Crystal  Method  Remark  Result
Hf₂Pd on a 4H-SiC(0001) substrate  r²SCAN  -  interfacial energy 1.26 J/m^2
InAs/AlAs₁₋ₓSbₓ (x = 0.625) interface, (001) orientation, at the in-plane lattice constant of GaSb  HSE06 with spin–orbit coupling  -  barrier height for electrons going from InAs to AlAs₀.₃₇₅Sb₀.₆₂₅ 1.134 eV; barrier height for holes going from InAs to AlAs₀.₃₇₅Sb₀.₆₂₅ -0.070 eV; computed energy gap of InAs 0.263 eV; computed energy gap of AlAs₀.₃₇₅Sb₀.₆₂₅ 1.326 eV
a-Al₀.₆La₀.₄O₁.₅/1L-MoS₂ interface  r2SCAN with hybrid band edges  a learned potential made the glass; this method failed its lab check  barrier height for electrons going from MoS₂ to Al₀.₆La₀.₄O₁.₅ 3.231 eV; barrier height for holes going from MoS₂ to Al₀.₆La₀.₄O₁.₅ 1.006 eV
Nb₅Te₄ on a β-Ga₂O₃(001) substrate  r²SCAN  -  interfacial energy -0.02 J/m^2